HISS predicts that an O vacancy with added H near the interface of orthorhombic Hf0.5Zr0.5O2(100) on amorphous SiO2 (located 0.7 Å inside the orthorhombic Hf0.5Zr0.5O2 layer from interface 1) (remark: one site in one model; a metastable level in HSE06; the passivant doesn't stay bonded at the defect; its depth differs with its charge; the same calculation in HSE06 missed its lab check) has an E(+2/+1) − E_v, orthorhombic Hf0.5Zr0.5O2 of 2.50 eV.